Within DFT (PBEsol), the Nb_{Hf} defect in HfZr3N2 (Cmmm) (1 in 4) is found to have a DOS within ~0.4 eV of EF of 0.485 states/eV per atom.